Computed values

## Cu2Au4Sr3 in No. 12
hybrid DFT (HSE06) results
theoretical band gap: 0.00 eV

## (100)-oriented Ni2YLa2B2N3 surface in No. 139, slab thickness = 5.5 Å
DFT (r2SCAN) results
theoretical band gap: 0.00 eV